First-principles data

## wurtzite-stannite Cu2HgGeS4
DFT (r2SCAN) results
one-dimensional root-mean-square displacement of sulfur at 0 K: 5.0 pm
one-dimensional root-mean-square displacement of sulfur at 300 K: 9.8 pm
one-dimensional root-mean-square displacement of copper at 0 K: 5.4 pm
one-dimensional root-mean-square displacement of copper at 300 K: 12.7 pm
one-dimensional root-mean-square displacement of germanium at 0 K: 4.1 pm
one-dimensional root-mean-square displacement of germanium at 300 K: 8.9 pm

## ordered Sn0.25Ge0.75O2 (#71)
DFT (r2SCAN) results
one-dimensional root-mean-square displacement of oxygen at 0 K: 5.0 pm
one-dimensional root-mean-square displacement of oxygen at 300 K: 6.5 pm
one-dimensional root-mean-square displacement of germanium at 0 K: 3.2 pm
one-dimensional root-mean-square displacement of germanium at 300 K: 5.2 pm
one-dimensional root-mean-square displacement of tin at 0 K: 2.8 pm
one-dimensional root-mean-square displacement of tin at 300 K: 5.0 pm

## ordered Ga0.875Al0.125As (#216)
DFT (r2SCAN) results
one-dimensional root-mean-square displacement of aluminum at 0 K: 5.1 pm
one-dimensional root-mean-square displacement of aluminum at 300 K: 8.9 pm
one-dimensional root-mean-square displacement of gallium at 0 K: 4.3 pm
one-dimensional root-mean-square displacement of gallium at 300 K: 9.0 pm
one-dimensional root-mean-square displacement of arsenic at 0 K: 4.0 pm
one-dimensional root-mean-square displacement of arsenic at 300 K: 8.3 pm

## B4C (#8)
DFT (r2SCAN) results
one-dimensional root-mean-square displacement of boron at 0 K: 5.0 pm
one-dimensional root-mean-square displacement of boron at 300 K: 5.6 pm
one-dimensional root-mean-square displacement of carbon at 0 K: 4.6 pm
one-dimensional root-mean-square displacement of carbon at 300 K: 5.3 pm

## LaRhO3 (#62)
DFT (r2SCAN) results
one-dimensional root-mean-square displacement of oxygen at 0 K: 5.6 pm
one-dimensional root-mean-square displacement of oxygen at 300 K: 8.3 pm
one-dimensional root-mean-square displacement of rhodium at 0 K: 3.0 pm
one-dimensional root-mean-square displacement of rhodium at 300 K: 5.7 pm
one-dimensional root-mean-square displacement of lanthanum at 0 K: 3.3 pm
one-dimensional root-mean-square displacement of lanthanum at 300 K: 7.3 pm

## BeCdGe2As4 (#82)
DFT (r2SCAN) results
one-dimensional root-mean-square displacement of cadmium at 0 K: 4.3 pm
one-dimensional root-mean-square displacement of cadmium at 300 K: 10.8 pm